Sc₂MoO₆ in P4₂/mnm
functional: HSE
calculated direct gap Eg,dir: 3.157 eV

Ba₃Ga₂ in C2/c
functional: GGA-PBEsol
formation enthalpy: -0.34 eV atom⁻¹

IrCoGa2 in Fm-3m, neutral H interstitial, 32-atom cell, from the pure elements
functional: r²SCAN
energy of formation: 0.97 eV

BiIn₂SbTe₆ in Pm
functional: LDA
density of states within about 0.2 eV of the Fermi energy: 0.088 states/eV per atom

Ti2WSeTe5 in Cm
functional: HSE
calculated VBM–CBM gap: 0.00 eV

(112̄0)-oriented KYO₂ surface in P6₃/mmc, 3.4 Å film
functional: LDA
remark: doubtful: it includes the strain energy of another functional's geometry
surface energy per unit area: 1.01 J/m^2

(010)-oriented NiCu₅ surface in Amm2, 5.0 Å film
functional: r²SCAN+rVV10
density of states within about 0.2 eV of the Fermi energy: 0.459 states/eV per atom

Y₂ZrO₅ in C2/c, V_Zr⁰ center, 32-atom cell, from the pure elements
functional: r²SCAN+D3(BJ)-ATM
remark: doubtful: the cell, or its vacuum, may be too small for this result
energy of formation: 16.38 eV